Computed values

silver hexafluorosilicate (#12); HSE06; electronic part of the relative permittivity (ε_el) 2.30; index of refraction (n) 1.52; Δn 0.022; R (below E_g) 0.042; electronic polarizability volume 8.43 Å³ per formula unit
magnesium imide (#175); r²SCAN; electronic part of the relative permittivity (ε_el) 3.01; ionic dielectric constant ε_ion 3.69; index of refraction (n) 1.74; Δn 0.058; R (below E_g) 0.072; electronic polarizability volume 3.40 Å³ per formula unit
BaCr2MgO8 (#164); r²SCAN; electronic part of the relative permittivity (ε_el) 3.14; ionic dielectric constant ε_ion 5.65; index of refraction (n) 1.77; Δn 0.113; R (below E_g) 0.078; electronic polarizability volume 18.4 Å³ per formula unit
FeZr3F15 (R-3c); HSE06; electronic part of the relative permittivity (ε_el) 2.62; index of refraction (n) 1.62; Δn 0.001; R (below E_g) 0.056; electronic polarizability volume 19.1 Å³ per formula unit
BaCu(CO3)F2 (Pbcm); HSE06; electronic part of the relative permittivity (ε_el) 2.83; index of refraction (n) 1.68; Δn 0.133; R (below E_g) 0.065; electronic polarizability volume 9.01 Å³ per formula unit
YScO3 (R-3); r²SCAN; electronic part of the relative permittivity (ε_el) 4.12; ionic dielectric constant ε_ion 13.1; index of refraction (n) 2.03; Δn 0.064; R (below E_g) 0.116; electronic polarizability volume 7.94 Å³ per formula unit
BaLaMgO6Ru (#82); r²SCAN and HSE06 (remark: has imaginary modes); electronic part of the relative permittivity (ε_el) 5.01; index of refraction (n) 2.24; Δn 0.022; R (below E_g) 0.146; electronic polarizability volume 17.3 Å³ per formula unit; largest ω_LO among the polar modes 706 cm-1
Br2Ca3Cu2O4 (#139); HSE06; electronic part of the relative permittivity (ε_el) 4.21; index of refraction (n) 2.05; Δn 0.200; R (below E_g) 0.119; electronic polarizability volume 21.3 Å³ per formula unit